Simulation summary

When an O vacancy in the interfacial region of orthorhombic Hf0.5Zr0.5O2(100) on amorphous SiO2 (0.3 Å into the orthorhombic Hf0.5Zr0.5O2 from interface 2, total charge 0, reaction: the O vacancy + H2 → 2 H on its cations) is calculated with RPBE + transition-state theory with a kT/h prefactor (remark: one path at one site in one model; may include a change elsewhere in the stack; not checked against measurements), the common logarithm of the forward rate coefficient in s⁻¹, with zero-point correction, at 125 °C is -6.9, the common logarithm of the forward rate coefficient in s⁻¹, with zero-point correction, at 400 °C is 1.4, the log10(k_rev/s⁻¹) with zero-point energy correction at 125 °C is -1.4 and the log10(k_rev/s⁻¹) with zero-point energy correction at 400 °C is 4.7. When a Si dangling bond (backed by three O) near the interface of SiO2 on Si0.5Ge0.5(001) strained to Si (3.6 Å into the amorphous SiO2 from interface 2, total charge 0, reaction: Si-H + H2O → Si-OH + H2) is calculated with r2SCAN+rVV10 + transition-state theory with a kT/h prefactor (remark: one path at one site in one model; an end point may not be fully relaxed; not checked against measurements), the common logarithm of the forward rate coefficient in s⁻¹, with zero-point correction, at 125 °C is -4.2 and the common logarithm of the forward rate coefficient in s⁻¹, with zero-point correction, at 400 °C is 3.0.